Calculated properties

crystal & space group & case & method & remark & surface energy σ [J m-2] \\
\hline
InGaPSb & P3m1 & (11-20) surface, 4.3 Å film & PBE+D3(BJ) & doubtful: it includes the strain energy of another functional's geometry & 0.44 \\
BeCdSeTe (11$\bar{2}$0) surface & P3m1 & 12.5 Å thick layer & LDA & doubtful: it includes the strain energy of another functional's geometry & 0.39 \\